Calculated properties

formula; system; method; remark; shortest bond length between an O atom of the adsorbate and an W atom of the surface [Å]; largest change in d(O–O) from the free to the adsorbed molecule [Å]; largest adsorption-induced change in O-H bond length [Å]
H2O2/(2×1)-O/W(110) with half a monolayer of threefold-site O; molecular adsorbate, areal density 0.88 nm⁻²; r2SCAN+rVV10; at best metastable, as a reacted form is lower in r2SCAN+rVV10; 2.32; 0.021; 0.017